wurtzite GaN (P63mc), +0.75% biaxial strain in the (0001) plane | PET-OMat-S (machine-learned potential) | energy relative to the unstrained cell 1.707 meV/atom | mean in-plane stress, positive in tension 3.063 GPa